DFT results

When tetragonal Cd5Te4Cl2 [P-4m2, tetragonal] is calculated with r2SCAN+rVV10, the total magnetic moment per atom is 0.00 μB per atom.

We ran r2SCAN+rVV10 on orthorhombic KNa2As [Pmmn, orthorhombic] and found that its total magnetic moment per atom is 0.00 μB per atom.